Compound; Symmetry; Case; Functional; Remark; Result
Mn3Cr5Fe3Si5 (manganese chromium iron silicide); R3m, rhombohedral; (0001) in-plane biaxial strain of -1.5%; PET-OMat-S (machine-learned potential); -; volume 11.2 Å³/atom
VCu2Ge (vanadium copper germanide); I4/mmm, tetragonal; uniaxially strained by +2% along [110]; DFT-PBEsol; -; volume 12.8 Å³/atom
ordered Sc0.5Al2.5BN4; P3m1, trigonal; -; DFT-PBEsol; -; hole mass (harmonic mean over directions) 1.036 m_e
Pb4MgSSe4; I4/m, tetragonal; (001) in-plane biaxial strain of -0.5%; GLLB-SC; -; computed band gap 1.66 eV
SnZn3Se4; I4/mmm; -; DFT (LDA); doubtful: it includes the strain energy of another functional's geometry; formation energy -0.37 eV/atom
CoNiW2P4 (cobalt nickel tungsten phosphide); P-3m1, trigonal; under an applied pressure of 1.5 GPa; PET-OMat-S (machine-learned potential); -; volume 13.3 Å³/atom
CO2; Pnma, orthorhombic; -; DFT (r2SCAN); -; hole mass (harmonic mean over directions) 4.194 m_e
Co4Pd3Fe2; C2/m; -; hybrid DFT (HSE06); -; "density of states within about 0.2 eV of the Fermi level 0.324 states/eV per atom; spin polarisation near the Fermi level -37.22 %; largest spin moment on one atom 3.348 μB"